DFT results

[rVV10] Mo2ReSSe5 (space group Cm): volume = 21 Å³/atom